First-principles data

At the HSEsol level, Fe5Co3B8 (Pm) shows a DOS within ~0.4 eV of E$_{F}$ of 0.248 states/eV per atom, a spin polarisation in the vicinity of the Fermi level of -25.04 % and a maximum local spin moment of 2.730 Bohr magnetons.
According to r2SCAN, Fe substituting for Ru in Al5 Mo2 Ru1 (P4/mmm) (1 of 4 replaced) (remark: doubtful: the cells may be in different spin or electronic states, so their differences needn't come from the stated change) has a DOS within ~0.4 eV of E$_{F}$ of 0.532 states/eV per atom.
According to r2SCAN, Ag substituting for Rh in Rh2Pt9Au (P4/mmm) (1 in 4) has a DOS within ~0.4 eV of E$_{F}$ of 1.349 states/eV per atom.
According to rev-vdW-DF2, Hf1 Mo1 Se8 Sn2 (C2/m) has a DOS within ~0.4 eV of E$_{F}$ of 0.499 states/eV per atom, a spin polarisation in the vicinity of the Fermi level of 7.54 % and a maximum local spin moment of 0.427 Bohr magnetons.
According to LDA, Bi substituting for Sn (site 4 of 6) in Au1 Cu1 In1 Sn3 (P3m1) (1 of 18 replaced) has a DOS within ~0.4 eV of E$_{F}$ of 0.385 states/eV per atom.
According to r²SCAN+D3(BJ), K substituting for Na in Bi2 Na1 (Fd$\bar{3}$m) (12.5% K-doped) (remark: doubtful) has a DOS within ~0.4 eV of E$_{F}$ of 0.263 states/eV per atom.
According to BEEF-vdW, Sb substituting for Se (site 2 of 2) in niobium diselenide (P6$_{3}$/mmc) (1 of 32 replaced) has a DOS within ~0.4 eV of E$_{F}$ of 0.649 states/eV per atom.
At the r²SCAN+rVV10 level, Co6 Nb1 Ni6 Ta1 W2 (Imm2) shows a DOS within ~0.4 eV of E$_{F}$ of 0.681 states/eV per atom.